[r2SCAN shifted to the HSE06 gap + spin-orbit coupling] Sn4GeTe4Se [R3m]: computed onset energy in excess of the band gap E_g = 0.13 eV, energy at which direct absorption first reaches 10 per micrometre = 0.80 eV, direct absorption coefficient at 589 nm = 120 per μm, photovoltaic efficiency limit of a 0.5 μm film from direct optical transitions = 1.0 %
[r2SCAN+rVV10 shifted to the HSE06 gap] K₂NaAlAs₂ [No. 72]: computed onset energy in excess of the band gap E_g = 0.27 eV, energy at which direct absorption first reaches 10 per micrometre = 2.82 eV, direct absorption coefficient at 589 nm = 0.00 per μm, photovoltaic efficiency limit of a 0.5 μm film from direct optical transitions = 15.2 %
[r2SCAN+rVV10 shifted to the HSE06 gap] YInSe₃ [No. 156]: computed onset energy in excess of the band gap E_g = 0.16 eV, energy at which direct absorption first reaches 10 per micrometre = 2.97 eV, direct absorption coefficient at 589 nm = 3.0 per μm, photovoltaic efficiency limit of a 0.5 μm film from direct optical transitions = 26.9 %
[r2SCAN shifted to the HSE06 gap] Ca₅UN₄ [No. 12]: computed onset energy in excess of the band gap E_g = 0.10 eV, energy at which direct absorption first reaches 10 per micrometre = 0.81 eV, direct absorption coefficient at 589 nm = 16 per μm, photovoltaic efficiency limit of a 0.5 μm film from direct optical transitions = 19.9 %